r²SCAN gives an O atom (bonded to 1 In and 2 Ga; 3.63 Å from the defect) at an O vacancy holding two H (charge 0; as two H on metals; the missing O was bonded to 2 Ga and 2 Zn; nearest metals Ga at 1.8 Å, Zn at 2.1 Å, Ga at 2.7 Å, Zn at 2.7 Å and Zn at 3.6 Å) in reduced-density amorphous InGaZnO₄ (ρ = 5.24 g cm⁻³) (remark: such values missed their lab check; a learned potential made the glass; includes a lasting rearrangement of the glass) a ¹⁷O quadrupole coupling constant (C_Q) of 4.99 MHz and an EFG tensor asymmetry of 0.27.